DFT results

Calculations on aqueous SiF3-SiH3 (before any attack on the bond shown by the dash) with B3LYP-D4/C-PCM yield a Si-Si distance (bond to the leaving group) of 2.333 Å.

With r2SCAN-D4//ωB97X-D3(BJ), we obtain for gaseous AuF2 (name: gold difluoride) (remark: not checked against measurements) an adiabatic ionization energy of 11.90 eV and a vertical electron affinity of 3.74 eV.

Calculations on the reaction Si-H + H2 → Si-H + H2 of one molecule with one Si-H bond in a-SiN:H with 20 at.% H (Si₄₄N₆₂H₂₆ model) (at one Si–H bond of length 1.47 Å chosen for an energetically low product, with nearest neighbours 1 H and 3 N for the attacked atom and 1 Si for the leaving atom) with r2SCAN+rVV10 (remark: the glass is a bond-switching model; other bonds change too) yield a zero-point correction to the transition-state energy (relative to the free gas and the empty glass) of 0.10 eV.

With r2SCAN+rVV10, we obtain for SiMe3(NMe2) adsorbed on hydroxylated wurtzite ZnO(10-10), with 3.0 terminal OH, 3.0 bridging OH and 3.0 H2O per nm² (coverage 0.75 per nm², intact) a shortest hydrogen bond (O-H···N, from the surface's H to the acceptor) of 1.82 Å, a largest change in Si-N bond length on adsorption of 0.021 Å and a largest change in C-N bond length on adsorption of 0.010 Å.